## Mg3Y2P4 in P-43m, cell parameters taken from Mg3Y2As4
GGA-PBE results
electron band mass: 0.49 m0

## gallium(II) selenide, 2D sheet
GGA-PBEsol results
electron band mass: 0.15 m0

## ZnSiN2 in R-3m, +5.4% shear strain between [0001] and [11-20]
r²SCAN results
electron band mass: 0.38 m0

## lanthanum scandate in P3m1, external pressure of 4 GPa
GGA-PBEsol results
electron band mass: 1.02 m0

## ordered Hf0.5Zr0.5O2 in P-4m2, external pressure of 6 GPa
r²SCAN results
electron band mass: 0.86 m0

## YScGaN3 in Imm2, external pressure of 10 GPa
GLLB-SC results
electron band mass: 0.41 m0

## ordered Cs0.5K0.5Cl0.5I0.5 in R3m
WC results
electron band mass: 0.39 m0

## B2NP in P-6m2
DFT-LDA results
electron band mass: 0.11 m0

## BaHfO2S in P4/mmm, cell parameters taken from PbHfO2S
r²SCAN results
electron band mass: 0.41 m0

## alpha-cristobalite silicon dioxide, (110) plane strained biaxially by +3%
DFT-LDA results
electron band mass: 0.55 m0
expt.: SiO2 (amorphous): electron mass 0.5 m_e (film, tunnelling effective mass, thermally grown thin oxide, Fowler-Nordheim tunnelling)

## AlBN2 in P-6m2
rVV10 results
electron band mass: 0.84 m0

## ordered In0.125Ga0.875Se0.875S0.125 in P3m1, [11-20] axis strained uniaxially by +1%
PBE+D3(BJ) results
electron band mass: 0.11 m0